r²SCAN+D3(BJ) run on monoclinic In₂Sb₂Se₃Te₃ (C2/m, No. 12), freestanding sheet, 1 layer finished: density of states within about 0.2 eV of the Fermi energy = 0.378 states/eV per atom